DFT results

compound & space group & method & result \\
\hline
Ca2(CN2)Te & #12 & hybrid DFT (HSE06) & theoretical E_g^dir 2.93 eV \\
Ra2SeBr2 & #164 & r2SCAN+rVV10 & net magnetization 0.00 μ_B/atom \\
scandium cobalt ruthenium boride ScCo2RuB2 & #65 & DFT-PBE & net magnetization 0.00 μ_B/atom \\
Co(OH)3 & #1 & r2SCAN+U+rVV10 & mean atomic volume 7.1 Å³ per atom \\